Calculated properties

HSE06 run on hexagonal La₂O₃, V_O-V_O associate, charge -2, spin 1, on the O site with 6 La at a mean 2.73 Å and the O site with 4 La at a mean 2.39 Å, about Cs symmetry, nucleus: La with 5 O at 2.35 to 2.88 Å, 3.81 Å from the atom with the most spin, mean of 2 alike (remark: hardly checked against measurements for such a metal; the orbital term is left out, and may be large; the isotropic part lacks core polarization) finished: principal ¹³⁹La hyperfine coupling of smallest magnitude = -5.65 MHz, principal ¹³⁹La hyperfine coupling of second-largest magnitude = 12.1 MHz, ¹³⁹La A-tensor principal component (largest in magnitude) = -20.1 MHz
transition-state theory with Eckart tunneling on ωB97M-V//ωB97X-D3(BJ) run on abstraction Hf(CH₃O)₄(g) + H(g) → Hf(CH₃O)₃(HCHO)(g) + H₂(g) (remark: not checked against measurements) finished: base-10 logarithm of the high-pressure-limit probability of reaction per collision at 100 °C = -3.8, base-10 logarithm of the high-pressure-limit probability of reaction per collision at 200 °C = -3.3, base-10 logarithm of the high-pressure-limit probability of reaction per collision at 300 °C = -2.9, base-10 logarithm of the high-pressure-limit probability of reaction per collision at 400 °C = -2.6
r²SCAN on r²SCAN+rVV10 geometries run on (2×2)-O_hcp/Ru(0001) at θ_O = 0.25, reacted F2 (split into 2 × F (on Ru)), adsorbed at an areal density of 0.99/nm² (remark: other products may be lower) finished: work function of the adsorbate-covered surface = 6.00 eV
HSE06 on r²SCAN+rVV10 geometries run on 180° DW on (010) in o-HfO₂ (Pca21), unflipped tetragonal pattern, half-cell-shifted polar layers, under -1.5% (a) and 0% (b) strain orthogonal to the polar axis (remark: not checked against measurements) finished: domain wall energy per unit area = 355.5 mJ/m², E_m of the whole wall for one step, with O retained in its cation tetrahedron = 118.6 mJ/m²
HSE06 on r²SCAN geometries run on a-InGaZnO₄ at a low density of 5.53 g/cm³, Zn atom (bonded to 4 O; 3.55 Å from the defect) at an O vacancy (charge +2; the missing O was bonded to 2 In, 1 Ga and 1 Zn; nearest metals Zn at 2.2 Å, In at 2.5 Å, In at 2.6 Å, Ga at 3.0 Å and Ga at 3.3 Å) (remark: such values missed their lab check; a learned potential made the glass; includes a lasting rearrangement of the glass) finished: ⁶⁷Zn quadrupole coupling constant (C_Q) = 20.7 MHz
r2SCAN run on non-crystalline In–Ga–Zn oxide with [In]:[Ga]:[Zn] = 2:1:3, In atom (bonded to 5 O; 2.85 Å from the defect) at interstitial H (charge +1; as a hydroxyl; nearest metals Zn at 2.4 Å, Zn at 2.4 Å, In at 2.7 Å, In at 2.8 Å and In at 2.8 Å) (remark: such values missed their lab check, which had only other elements; a learned potential made the glass) finished: ¹¹⁵In nuclear quadrupole coupling constant (C_Q) = -238 MHz, EFG asymmetry parameter η = 0.46
r2SCAN run on non-crystalline In–Ga–Zn oxide with [In]:[Ga]:[Zn] = 1:3:6, O atom (bonded to 1 Ga and 2 Zn; 3.43 Å from the defect) at interstitial H (charge -1; as a hydroxyl; nearest metals Zn at 2.5 Å, Zn at 2.5 Å, Zn at 2.6 Å, Zn at 2.8 Å and Zn at 3.0 Å) (remark: not checked against measurements; a learned potential made the glass; it may ionize in a larger cell; metals trap two of the electrons, and in HSE06 such forms are almost never as stable as charge +1; without the cell's charged background, about 0.2 eV higher per unit of positive charge; with the core hole its sign may differ) finished: initial-state O 1s core-level binding energy shift relative to the O average in the defect-free film = -0.17 eV, initial-state chemical shift of the O 1s XPS binding energy from the same atom's defect-free value = -0.38 eV
r²SCAN-D4//ωB97X-D3(BJ) run on the gas-phase dissociative ionization e⁻ + Y(EtCp)3 → Y(EtCp)2⁺ (rearranged) + EtCp + 2 e⁻ (remark: not checked against measurements) finished: thermochemical onset at 0 K = 8.09 eV
PBE0-D3(BJ)//ωB97X-D3(BJ) run on gas-phase dissociative electron attachment e⁻ + Hacnac → acnac⁻ + H, parent molecule: 4-methylamino-3-penten-2-one, acnac: the neutral radical of the 4-methylamino-3-penten-2-onato ligand (remark: not checked against measurements) finished: thermochemical onset at 0 K = 1.79 eV
scalar-relativistic r²SCAN run on an isolated pair of neutral Ar and Ga atoms, lowest electronic state found, spin-unrestricted finished: net number of unpaired electrons at 0.2 Å = 3, net number of unpaired electrons at 0.25 Å = 1, net number of unpaired electrons at 0.3 Å = 1, net number of unpaired electrons at 0.35 Å = 1, net number of unpaired electrons at 0.4 Å = 1, net number of unpaired electrons at 0.45 Å = 1
r²SCAN+rVV10 run on InMe3 adsorbed on Si0.5Ge0.5(100)-(2×1), with one H on each dimer atom, associative (non-dissociative) adsorption at 0.82 nm⁻² (remark: one random arrangement of the alloy; at best metastable, as a reacted form is lower in r2SCAN+rVV10) finished: shortest interfacial In-H bond, adsorbate In to substrate H = 2.22 Å
r2SCAN run on non-crystalline In₂O₃, O atom (bonded to 4 In; 2.99 Å from the defect) at interstitial H (charge -1; as H on metal; nearest metals In at 1.9 Å, In at 2.0 Å, In at 2.8 Å, In at 2.8 Å and In at 3.3 Å) (remark: such values missed their lab check; a learned potential made the glass; usually not the lowest form at this charge) finished: C_Q(¹⁷O) = 1.25 MHz, EFG asymmetry parameter η = 0.76